Within r2SCAN+rVV10, Sn3Ge2Te6 (R-3m) is found to have a bare conduction-electron plasma energy E_p of 2.84 eV, a lowest bare plasma energy over all polarisations of 2.14 eV, a lowest-energy plasmon of 15.64 eV, an absorptance averaged over the solar spectrum in the opaque limit of 44 %, a visible light transmittance of a 10 nm film of 9 % and a hyperbolic bandwidth of 0.00 eV.
Y3Pt2Ag (#65) was studied in r2SCAN, where its bare conduction-electron plasma energy E_p equals 5.44 eV, its lowest bare plasma energy over all polarisations equals 4.79 eV, its lowest-energy plasmon equals 12.07 eV, its localized surface plasmon resonance quality factor −ε_1/ε_2 at 633 nm equals 0.40, its absorptance averaged over the solar spectrum in the opaque limit equals 39 % and its visible light transmittance of a 10 nm film equals 48 %.